| Compound | Symmetry | Functional | Remark | Result |
|---|---|---|---|---|
| HfTaCu2Ge4 | P4mm | DFT (r2SCAN) | metallic, and in good metals electrons carry most of the heat | bulk over shear modulus 1.66; longitudinal sound speed 5.04 km/s; transverse sound speed 2.91 km/s; mean sound speed 3.23 km/s; Debye temperature 386 K; minimum lattice thermal conductivity 0.97 W/(m K) |
| Sr4HgTl3 | I4/mmm | DFT (r2SCAN) | - | colour CIELAB (L*) 81; colour CIELAB (a*) 11; colour CIELAB (b*) -1; colour CIELAB (C*) 11 |
| Mn2OF3 | C2/m, no. 12 | r2SCAN+U | - | states at the Fermi level 0.13 per eV per atom |
| Ta2FeRuAs2 | Pm, no. 6 | DFT (r2SCAN) | - | nearest neighbours (Ta–Fe) 2.42 Å; nearest neighbours (Fe–As) 2.43 Å; nearest neighbours (Ta–Ru) 2.53 Å |
| C7H5Cl2NO2 | P2_12_12_1, no. 19 | r2SCAN+rVV10 | - | volume 12 Å³ per atom |
| Ta2MoO6 | P-31m, no. 162 | r2SCAN+U | - | gap slope with pressure -1.5 meV/GPa; calculated gap slope with log volume 0.28 eV; calculated least direct gap slope with log volume -0.25 eV; log moment slope with log volume 0.26; hydrostatic bulk modulus 182 GPa |
| Ca6Sb3As | P2_1/c, no. 14 | r2SCAN+rVV10 | - | shear modulus 14.6 GPa; Young's modulus 38.4 GPa; Poisson ratio 0.32; density 3.39 g/cm³; hydrostatic bulk modulus 34.2 GPa; universal anisotropy index 0.72 |
| KCoNp2S4 | Cmcm | DFT (r2SCAN) | - | electron density of states mass 1.6 m_e; effective density of conduction states at 300 K 5e+19 per cm³; distance to the next conduction band of its spin 0.00 eV; hole mass 3.6 m_e; hole density of states mass 3.8 m_e; effective density of valence states at 300 K 1.9e+20 per cm³ |
| CuZn2F6 | Pnnm, no. 58 | r2SCAN+U | - | nearest neighbours (Cu–F) 1.88 Å; nearest neighbours (Zn–F) 1.98 Å |
| TlPdUSe3 | Cmcm, no. 63 | r2SCAN+rVV10 | - | electron effective mass 3.30 electron masses |
| C12H14N2NiO4 | C2/c, no. 15 | r2SCAN+rVV10 | - | electron effective mass 14.00 electron masses |
| Ni2RhSn4 | R-3m, no. 166 | DFT (r2SCAN) | - | calculated band gap with spin-orbit coupling 0.00 eV |